DFT (PBEsol) gives Sr-Ta co-doped m-Hf$_{0.5}$Zr$_{0.5}$O$_2$ (P21/c), 3.12 cat% Sr and 6.25 cat% Ta (0 GPa, Zr$_{15}$Hf$_{14}$Ta$_2$SrO$_{64}$ quasirandom supercell, single configuration) (remark: not checked against measurements) a shortest pseudocubic lattice parameter of 5.118 Å, an intermediate pseudocubic lattice parameter of 5.203 Å and a longest pseudocubic lattice parameter of 5.284 Å.

r2SCAN-D4//ωB97X-D3(BJ) gives the gas-phase protolysis PtH2(CH3)Cp + H2 → PtH3Cp + CH4 (remark: the same calculation in ωB97M-V missed its lab check on transition metals' reaction enthalpies) a 298 K reaction enthalpy of -81.8 kJ/mol.

hybrid DFT (HSE06) predicts that the N$_{\mathrm{O}}$-C$_{\mathrm{O}}$ associate in monoclinic zirconia (charge +2, spin 1/2, on the O site with 3 Zr at a mean 2.09 Å and the O site with 3 Zr at a mean 2.09 Å, about C1 symmetry, nucleus: O with 4 Zr at 2.13 to 2.29 Å, 2.61 Å from the atom with the most spin) has a ¹⁷O HFC principal value A$_{ii}$ (lowest in magnitude) of -8.98 MHz, a ¹⁷O A-tensor eigenvalue of intermediate magnitude of -9.05 MHz, a largest-magnitude principal value of the ¹⁷O hyperfine tensor of -16.4 MHz and a core contribution to the ¹⁷O Fermi contact term of 1.58 MHz.

DD-RSH-CAM predicts that the point defect B$_{\mathrm{Al}}$ in alpha-alumina (remark: this charge state isn't settled) has a shortest B–O bond length, q = +4 of 1.39 Å and a magnitude of the B displacement from its lattice site for defect charge +4 of 0.89 Å.

r2SCAN+rVV10 predicts that the band of the Hf-O stretch of O bonded to C and Hf (mixed with the rock of CH3 bonded to C; skeletal bend at CH bonded to two C and O; 2 modes per cell) at the reacting site after the step O-H* + Hf(OiPr)4 → O-Hf(OiPr)3* + iPrOH on alpha-cristobalite SiO$_2$ (101) surface carrying 4.9 × 10¹⁴ single silanols/cm² (cell area 1.6 nm²) (remark: such values missed their lab check in r2SCAN+rVV10; the product may have lower forms) has an intensity-weighted harmonic frequency ΣI_iω_i/ΣI_i of 574 1/cm and a harmonic freq. (deuterated, H → D) of 516 1/cm.

DD-r2SCAN predicts that the Sn$_{\mathrm{Zn}}$-Ag$_{\mathrm{Zn}}$ associate in wurtzite zinc oxide in P6$_3$mc (ground-state structure at each charge state q) (remark: not checked against measurements) has a lowest principal value of the defect elastic dipole, q = +2, Fermi energy at the valence-band maximum (expansion positive) of 14.6 eV, an elastic dipole tensor, middle principal component, q = +2, E$_F$ at VBM, positive if the defect expands the lattice of 18.3 eV and a largest principal value of the elastic dipole tensor in charge state +2 with the Fermi level at the VBM (positive for lattice expansion) of 24.0 eV.

optB88-vdW//rev-vdW-DF2 gives Al(CH$_3$)$_3$* → Al(CH$_3$)$_2$* + CH$_3$* on CH$_3$-precovered (7.9 nm⁻²) Al/Rh-terminated RhAl(110) (surface cell area 1.01 nm²) (remark: the same calculation in rev-vdW-DF2 missed its lab check on clean surfaces' barriers; an adsorbed state may be short-lived; the barrier may be too high, as the path starts above the reactants' lowest state) an activation energy from the adsorbed reactant of 1.84 eV.

r2SCAN+rVV10//rev-vdW-DF2 predicts that *CH$_3$CCH$_2$N(CH$_3$)CH$_3$ → *N(CH$_3$)$_2$ + *CH$_3$CCH$_2$ on the Al-terminated (100) facet of NiAl (remark: not checked against measurements) has a ΔE$_r$ (each adsorbed species calculated separately) of -0.73 eV.